Computed values

At the r2SCAN+rVV10 level, HfSe3 (P21/m, #11) shows a F_vib including zero-point energy at 50 K of 26 meV per atom, a F_vib including zero-point energy at 100 K of 21 meV per atom, a F_vib including zero-point energy at 200 K of -1 meV per atom, a F_vib including zero-point energy at 298 K of -35 meV per atom, a F_vib including zero-point energy at 600 K of -181 meV per atom and a F_vib including zero-point energy at 1000 K of -436 meV per atom.
According to r2SCAN+rVV10, In8As7P (F-43m, #216) has a F_vib including zero-point energy at 50 K of 28 meV per atom, a F_vib including zero-point energy at 100 K of 22 meV per atom, a F_vib including zero-point energy at 200 K of -1 meV per atom, a F_vib including zero-point energy at 298 K of -35 meV per atom, a F_vib including zero-point energy at 600 K of -181 meV per atom and a F_vib including zero-point energy at 1000 K of -436 meV per atom.
According to r2SCAN+rVV10, Mg2In2Se4S (P-3m1, #164) has a F_vib including zero-point energy at 50 K of 28 meV per atom, a F_vib including zero-point energy at 100 K of 23 meV per atom, a F_vib including zero-point energy at 200 K of 2 meV per atom, a F_vib including zero-point energy at 298 K of -31 meV per atom, a F_vib including zero-point energy at 600 K of -174 meV per atom and a F_vib including zero-point energy at 1000 K of -424 meV per atom.
At the DFT (r2SCAN) level, Ag(O2)F (C2221, #20) shows a F_vib including zero-point energy at 50 K of 48 meV per atom, a F_vib including zero-point energy at 100 K of 43 meV per atom, a F_vib including zero-point energy at 200 K of 22 meV per atom, a F_vib including zero-point energy at 298 K of -9 meV per atom, a F_vib including zero-point energy at 600 K of -143 meV per atom and a F_vib including zero-point energy at 1000 K of -378 meV per atom.
According to DFT (r2SCAN), Rb3ZnH5 (I4/mcm, #140) has a F_vib including zero-point energy at 50 K of 89 meV per atom, a F_vib including zero-point energy at 100 K of 85 meV per atom, a F_vib including zero-point energy at 200 K of 67 meV per atom, a F_vib including zero-point energy at 298 K of 43 meV per atom, a F_vib including zero-point energy at 600 K of -63 meV per atom and a F_vib including zero-point energy at 1000 K of -253 meV per atom.
At the DFT (r2SCAN) level, YBiO3 (R3c, #161) shows a F_vib including zero-point energy at 50 K of 51 meV per atom, a F_vib including zero-point energy at 100 K of 48 meV per atom, a F_vib including zero-point energy at 200 K of 34 meV per atom, a F_vib including zero-point energy at 298 K of 12 meV per atom, a F_vib including zero-point energy at 600 K of -95 meV per atom and a F_vib including zero-point energy at 1000 K of -295 meV per atom.
At the r2SCAN+rVV10 level, SnSiS3 (P21/c, #14) shows a F_vib including zero-point energy at 50 K of 44 meV per atom, a F_vib including zero-point energy at 100 K of 40 meV per atom, a F_vib including zero-point energy at 200 K of 23 meV per atom, a F_vib including zero-point energy at 298 K of -3 meV per atom, a F_vib including zero-point energy at 600 K of -125 meV per atom and a F_vib including zero-point energy at 1000 K of -343 meV per atom.
At the DFT (r2SCAN) level, scheelite SmVO4 shows a F_vib including zero-point energy at 50 K of 71 meV per atom, a F_vib including zero-point energy at 100 K of 69 meV per atom, a F_vib including zero-point energy at 200 K of 60 meV per atom, a F_vib including zero-point energy at 298 K of 44 meV per atom, a F_vib including zero-point energy at 600 K of -42 meV per atom and a F_vib including zero-point energy at 1000 K of -210 meV per atom.
According to r2SCAN+rVV10, CdSe (P63/m, #176) has a F_vib including zero-point energy at 50 K of 20 meV per atom, a F_vib including zero-point energy at 100 K of 12 meV per atom, a F_vib including zero-point energy at 200 K of -18 meV per atom, a F_vib including zero-point energy at 298 K of -60 meV per atom, a F_vib including zero-point energy at 600 K of -231 meV per atom and a F_vib including zero-point energy at 1000 K of -518 meV per atom.
According to r2SCAN+U, Ag2ZnFeF7 (Imma, #74) has a F_vib including zero-point energy at 50 K of 41 meV per atom, a F_vib including zero-point energy at 100 K of 37 meV per atom, a F_vib including zero-point energy at 200 K of 20 meV per atom, a F_vib including zero-point energy at 298 K of -7 meV per atom, a F_vib including zero-point energy at 600 K of -131 meV per atom and a F_vib including zero-point energy at 1000 K of -353 meV per atom.
At the DFT (r2SCAN) level, TlInS2 (R-3m) shows a F_vib including zero-point energy at 50 K of 24 meV per atom, a F_vib including zero-point energy at 100 K of 17 meV per atom, a F_vib including zero-point energy at 200 K of -9 meV per atom, a F_vib including zero-point energy at 298 K of -47 meV per atom, a F_vib including zero-point energy at 600 K of -206 meV per atom and a F_vib including zero-point energy at 1000 K of -476 meV per atom.
At the DFT (r2SCAN) level, MgZnO2 (P3m1, #156) shows a F_vib including zero-point energy at 50 K of 64 meV per atom, a F_vib including zero-point energy at 100 K of 63 meV per atom, a F_vib including zero-point energy at 200 K of 54 meV per atom, a F_vib including zero-point energy at 298 K of 38 meV per atom, a F_vib including zero-point energy at 600 K of -48 meV per atom and a F_vib including zero-point energy at 1000 K of -217 meV per atom.
According to DFT (r2SCAN), Cu3TaTe2S2 (Cmm2, #35) has a F_vib including zero-point energy at 50 K of 30 meV per atom, a F_vib including zero-point energy at 100 K of 25 meV per atom, a F_vib including zero-point energy at 200 K of 4 meV per atom, a F_vib including zero-point energy at 298 K of -28 meV per atom, a F_vib including zero-point energy at 600 K of -169 meV per atom and a F_vib including zero-point energy at 1000 K of -416 meV per atom.
At the DFT (r2SCAN) level, CsNaTiO3 (Cmcm, #63) shows a F_vib including zero-point energy at 50 K of 56 meV per atom, a F_vib including zero-point energy at 100 K of 53 meV per atom, a F_vib including zero-point energy at 200 K of 40 meV per atom, a F_vib including zero-point energy at 298 K of 18 meV per atom, a F_vib including zero-point energy at 600 K of -86 meV per atom and a F_vib including zero-point energy at 1000 K of -281 meV per atom.
At the r2SCAN+U level, CoCrF6 (P-1, #2) shows a F_vib including zero-point energy at 50 K of 58 meV per atom, a F_vib including zero-point energy at 100 K of 57 meV per atom, a F_vib including zero-point energy at 200 K of 47 meV per atom, a F_vib including zero-point energy at 298 K of 30 meV per atom, a F_vib including zero-point energy at 600 K of -61 meV per atom and a F_vib including zero-point energy at 1000 K of -239 meV per atom.
According to DFT (r2SCAN), Mn3RhS6 (R-3, #148) has a F_vib including zero-point energy at 50 K of 39 meV per atom, a F_vib including zero-point energy at 100 K of 36 meV per atom, a F_vib including zero-point energy at 200 K of 22 meV per atom, a F_vib including zero-point energy at 298 K of -3 meV per atom, a F_vib including zero-point energy at 600 K of -121 meV per atom and a F_vib including zero-point energy at 1000 K of -335 meV per atom.